Computed values

rev-vdW-DF2 run on the reaction Mo(PhMe)2* → Mo(PhMe)* + PhMe* on Mo(110) precovered with 1.1 PhMe per nm², 1.75 nm² cell (remark: this method missed its lab check on clean surfaces' barriers; the barrier may be far too high, as the path may not begin at the reactant's lowest pose; the path may rise further; any barrier to entering the layer is left out; only an estimate, as no saddle converged) finished: ETS − E(gas-phase reactant) = -0.61 eV
optB88-vdW//rev-vdW-DF2 run on reaction Ru(tmm)(CO)3* → Ru(CH2C(CH)CH2)(CO)3* + H* on Ru(10-15) precovered with 11.8 H per nm², 1.69 nm² cell, tmm: trimethylenemethane (remark: the same calculation in rev-vdW-DF2 missed its lab check on clean surfaces' barriers) finished: ETS − E(gas-phase reactant) = -1.92 eV, ΔEa,app (covered − clean), with gas-phase reference states = 1.83 eV